Formula & Space group & System & Method & Result \\
\hline
ordered GaTe0.5S0.5 & #12 & - & HISS & CBM effective mass 0.30 m₀ \\
Ga9NAs8 & #157 & neutral missing Ga atom (site 3 of 4), calculated in a cell of 36 atoms & hybrid DFT (HSE06) & calculated E_LUMO − E_HOMO 0.000 eV \\
Hf2SnS4Se2 & Cm & neutral Se interstitial, 27-atom cell & HSE06+D3(BJ) & calculated largest gap near EF 1.249 eV; calculated E_LUMO − E_HOMO 1.249 eV \\
MgZn2N2 (magnesium zinc nitride) & #164 & (10-11) face, 12.8 Å thin film & r²SCAN+D3(BJ) & surface energy γ 1.43 J m⁻² \\
ordered Zr0.25Ti0.75Au & #99 & Hf incorporated on the Zr sublattice, substitution level 1/4 & MVS & density of states N(E) averaged over approximately EF ± 0.4 eV 0.508 states/eV per atom \\
MoSi7C8 & I-4m2 & Ge substituting for Si (site 1 of 2), 1 in 14 & SevenNet-0 (machine-learned potential) & ΔE_sub 1.38 eV \\
hexagonal La2O3(10-11) surface & #164 & 8.9 Å thin film & PBEsol+D3 & surface energy γ 1.61 J m⁻² \\
Bi2InSb3Te9 & #156 & Cd incorporated on the Bi sublattice (site 1 of 2), substitution level 1/6 & HSE06+D3(BJ) & calculated largest gap near EF 0.365 eV; calculated E_LUMO − E_HOMO 0.000 eV \\
CoPtCu & P4mm & (110) surface, 3.8 Å film & DFT (PBEsol) & density of states N(E) averaged over approximately EF ± 0.2 eV 0.879 states/eV per atom; DOS spin polarization near EF -54.24 %; highest spin moment of any atom 2.002 μB \\
Heusler MgNi2In & Fm-3m & - & DFT (r2SCAN) & volume 14.3 Å³/atom \\
TiMoSSe3 & #187 & Sb incorporated on the Ti sublattice, substitution level 1/6 & SG4 & density of states N(E) averaged over approximately EF ± 0.4 eV 0.316 states/eV per atom \\
LaTaN2O & Pmc21 & Ca substituting for La (8-fold site), 1 in 8 & DFT (r2SCAN) & net spin magnetic moment per cell 1 μB; highest spin moment of any atom 0.175 μB \\